DFT results

- US2Br2 (C2/m): r2SCAN+rVV10 a-axis hole mass mh,a 30 m0
- Sc3Ir2Ga3 (P-62m): r²SCAN D(EF) 0.47 per eV per atom
- Hf2Ag3 (P4/nmm): r²SCAN magnetization M 0.00 Bohr magnetons per atom
- BaAu4Ge2 (C2/m): r²SCAN N(EF) with SOC 0.23 per eV per atom